DFT results

Calculations on an atomically thin sheet of ordered WSe1.5Te0.5 with DFT-LDA (remark: doubtful) yield an electron affinity (EA) of 3.41 eV.
Calculations on an atomically thin sheet of Hf3S5Te (biaxial strain ε_∥ = +3%) with HSE06@PBE yield an electron affinity (EA) of 4.43 eV.